Calculated properties

DFT-PBEsol predicts that Al4CoRh2Ru (P4mm) ((001)-plane biaxial strain: -2.25%) has an average DOS within approximately ±0.2 eV of the Fermi level of 0.282 states/eV per atom, a total energy per atom referenced to zero strain of 16.36 meV atom⁻¹ and an average in-plane stress (σxx + σyy)/2 (tensile > 0) of -9.363 GPa.
DFT-r2SCAN gives NiFeB2 (Amm2) an average DOS within approximately ±0.2 eV of the Fermi level of 0.263 states/eV per atom, a Fermi velocity averaged over the Fermi surface of 4.638 10⁵ m/s, a spin polarisation in the vicinity of the Fermi level of 18.43 % and a maximum site-projected spin moment of 1.463 μB.